Task: estimate the rev-vdW-DF2 result for Zr(CH3C(CH2)CH3)I3 adsorbed on Al-terminated D023-ZrAl3(110).
Answer: shortest bond from adsorbate Zr to surface Al 2.89 Å, shortest bond from adsorbate Zr to surface Zr 3.05 Å, shortest bond from adsorbate C to surface Al 2.08 Å, shortest bond from adsorbate I to surface Al 2.77 Å, Zr-C bond length within the adsorbate 2.35 Å and longest Zr-H bond length within the adsorbate 2.36 Å